Calculated properties

intermetallic VCu2 (Immm); MACE-MPA-0 (machine-learned potential); B0: 150 GPa
intermetallic RuAgCu2 (Pmm2); GGA-PBEsol; B0: 184 GPa
In2AlP2As (I-4m2); PET-OMAD-S+D3(BJ) (machine-learned potential); B0: 72 GPa
LuNiSiN (P4/nmm); PET-OMAD-S (machine-learned potential); B0: 147 GPa